G0W0@ωB97X-D3(BJ)//ωB97X-D3(BJ) predicts that gaseous Ni(allyl)2 (name: bis(allyl)nickel) (remark: not checked against measurements) has an ionization energy of occupied level 1, counted from the highest, degenerate levels grouped of 7.6 eV, an ionization energy of occupied level 2, counted from the highest, degenerate levels grouped of 7.8 eV, an ionization energy of occupied level 3, counted from the highest, degenerate levels grouped of 8.1 eV, an ionization energy of occupied level 4, counted from the highest, degenerate levels grouped of 8.2 eV, an ionization energy of occupied level 5, counted from the highest, degenerate levels grouped of 8.6 eV and an ionization energy of occupied level 6, counted from the highest, degenerate levels grouped of 9.3 eV.
PBEsol ΔSCF on r2SCAN+rVV10 geometries predicts that an N atom (in a molecule with no bond to the surface; bonded to 2 C and Si; one of 2 alike) of intact adsorbed SiH2(NEt2)2 on hydroxylated α-Al2O3(0001), with 15.3 bridging OH per nm² (coverage 0.73 per nm²) (remark: not checked against measurements) has a N 1s binding energy shift with respect to N bonded to 2 C and Si in vapour-phase SiH2(NEt2)2 of -0.90 eV.
HSE06 ΔSCF on r2SCAN+rVV10 geometries gives a C atom (in a molecule with no bond to the surface; bonded to 3 H and O; one of 3 alike) of intact adsorbed Si(nPr)(OMe)3 on non-crystalline SiO₂ carrying 4.1 OH per nm² of surface (surface concentration Γ = 0.69 nm⁻²) (remark: not checked against measurements; one small patch, and a learned potential made the glass; the surface is metastable, as it has a lower form) a core-level C 1s binding-energy shift (relative to C bonded to 3 H and O in gaseous Si(nPr)(OMe)3, a mean over 3 such atoms) of -0.04 eV.
HSE06 ΔSCF gives an Al atom (bonded to 5 O at 1.80 to 2.00 Å; bonded to the added O; 3.5 Å into the amorphous Al2O3 from the interface) at interstitial O (charge -2; 1.8 Å into the amorphous Al2O3 from the interface) in a stack of all-amorphous Al₂O₃-on-InGaZnO₄ stack (remark: atoms' shifts narrowly missed their lab check; one small model of the interface; includes a wider rearrangement of the stack; atoms move off their sites; the frozen core made Al's shifts 12% off in test molecules) a core-level shift (CLS) of Al 2p from its mean binding energy inside the pristine (defect-free) amorphous Al₂O₃ of -0.64 eV.
r2SCAN on r2SCAN+rVV10 geometries gives a surface Al atom (bonded to 3 N, and to N of the adsorbate; 0.1 Å above the adsorbate-free surface's top heavy atom; Al-N 1.81 to 1.93 Å, Al-adsorbate N 1.93 Å) beside reacted Sn(NMe2)4 (split into C4H12N2Sn (on Al and N), C2H6N (on Al and N) and C2H6N (on Al)) on AlN(10-10) (clean surface) (surface concentration Γ = 0.59 nm⁻²) (remark: other products may be lower) a net Bader charge of the aluminum atom in the ground state of 2.40 e and a final-state Bader charge of Al, including the core-hole charge of 2.68 e.
r2SCAN+rVV10 predicts that a short-circuited metal-insulator-metal stack (metal: Mo(110), insulator: wurtzite Al₀.₆₇Sc₀.₃₃N(0001)) (8 cation planes thick, ordered alloy with zigzag chains of the rarer cation, at +2% biaxial strain, bcc Mo strained to fit the film, abrupt single-domain model, at the interface that the polarization points toward) (remark: not checked against measurements; the electrode is strained by up to 5.7%) has an areal density of Sc(film)–Mo(electrode) contacts of 17.4 per nm², a minimum Sc(film)–Mo(electrode) interatomic distance d_min of 2.73 Å and an average Sc(film)–Mo(electrode) bond length of 3.50 Å.
r2SCAN+rVV10 gives the reaction Si-H + HCl → Si-Cl + H2 of one molecule with one Si-H bond in hydrogenated amorphous silicon (a-Si:H) containing 10% hydrogen (H₁₂Si₁₀₈ supercell) (at a 1.5 Å bond chosen as representative, where the Si under attack has one H neighbor at 1.50 Å and three Si at 2.38, 2.39 and 2.41 Å, and the leaving H is bound to 1 Si) (remark: not checked against measurements; a learned potential made the glass; some cells of the glass have a lower form) an energy of the pre-reaction complex relative to the gas-phase molecule and the bare glass of 0.81 eV.
ωB97M-V//r2SCAN+rVV10 gives the reaction B(C2H5)3(g) + H* → B(C2H5)2* + C2H6(g) (exchange with a surface group; the molecule's C atom bonds to the surface group's H atom, and the rest of the molecule stays on the surface) at a surface N atom on hydrogen-terminated GaN(000-1) surface (H on 3 of every 4 surface atoms, 1.05 nm² slab cell) (remark: not checked against measurements) a ΔE_ads before reaction (negative if bound) of -0.72 eV, an overall reaction energy, from separated reactants to separated products of -1.05 eV, a reaction energy excluding product desorption (separated reactants to adsorbed products) of -1.41 eV and an E_des (product) of 0.36 eV.